First-principles data

Task: estimate the rev-vdW-DF2 result for the reaction Al(C2H5)2(Cp)* → Al(C2H5)(Cp)* + C2H5* on Al/Ir-terminated IrAl(110) (remark: this method missed its lab check).
Answer: activation energy from the adsorbed reactant 0.49 eV and apparent activation energy relative to the gas-phase reactant -2.81 eV

Q: What does r2SCAN+rVV10//rev-vdW-DF2 give for the cyclic adsorbate cyclo[C(CC)CCCCHCH] on a Ru(101̄1) slab (remark: the same calculation in rev-vdW-DF2 missed its lab check)?
A: The formation energy with CH₄(g) and H₂(g) as reference states is 10.05 eV.